Formula, Theory, "Zero-point shift of the gap, with r2SCAN's phonons [meV]", "Shift of the gap at 300 K from the static crystal's, with r2SCAN's phonons [meV]", "Change of the gap with temperature near 300 K, with r2SCAN's phonons [meV/K]"
Ruddlesden-Popper strontium orthotitanate, "r2SCAN's harmonic phonons, and in part a learned potential's expansion of a structure that it relaxed and DFT didn't", -450, -477, -0.268